First-principles data

Ti(N(CH3)2)3(NH3)Cp adsorbed on N/Ti-terminated TiN(100)
functional: rev-vdW-DF2
shortest adsorbate-to-substrate Ti–N bond distance: 2.07 Å
d$_{min}$(Ti_ads-Ti_surf): 2.93 Å
shortest adsorbate-to-substrate N–Ti bond distance: 2.14 Å
length of the longest Ti-N bond within the adsorbed species: 2.54 Å
length of the longest C-N bond within the adsorbed species: 1.47 Å
r$_{max}$(C–C), adsorbate-internal bonds: 1.43 Å